Simulation summary

orthorhombic Hf0.5Zr0.5O2(100) on amorphous SiO2, O vacancy (charge 0; 4.5 Å into the orthorhombic Hf0.5Zr0.5O2 from the interface; nearest its centre are Zr at 2.0 Å, Hf at 2.1 Å and Zr at 2.2 Å) in a stack; PBEsol on HSE06 geometries (remark: atoms' shifts narrowly missed their lab check; one small model of the interface; the alloy is an ordered stand-in); defect-induced O 1s XPS binding energy shift in the initial-state approximation, averaged over 2 atoms located 3.4 Å from the center of the defect: 0.01 eV